## orthorhombic MnPdNi5 (No. 44)
DFT-PBEsol results
calculated band gap: 0.0 eV

## tetragonal FeSiAl (No. 107)
WC results
density of states within about 0.2 eV of the Fermi level: 0.366 states/eV per atom
mean Fermi velocity: 3.217 10⁵ m/s
spin polarisation near the Fermi level: 2.32 %
largest spin moment on one atom: 1.006 μB

## orthorhombic Rh2SiAs (No. 26)
WC results
density of states within about 0.2 eV of the Fermi level: 0.190 states/eV per atom

## tetragonal Ti2RuSi2 (No. 127)
PET-OMAD-S (machine-learned potential) results
volume: 14 Å³ per atom

## monoclinic Sb2Ga2SSe5 (No. 8)
PBEsol+D3(BJ) results
calculated smallest direct gap: 0.621 eV

## monoclinic SnGe5 (No. 11), +1.5% biaxial strain in the (001) plane
DFT-HSE06 results
density of states within about 0.4 eV of the Fermi level: 0.032 states/eV per atom

## orthorhombic Hf3W (No. 71)
TPSS results
density of states within about 0.2 eV of the Fermi level: 0.964 states/eV per atom
mean Fermi velocity: 3.605 10⁵ m/s

## monoclinic CoRuP2 (No. 11), -0.5% uniaxial strain along [010]
MACE-MPA-0 (machine-learned potential) results
volume: 13 Å³ per atom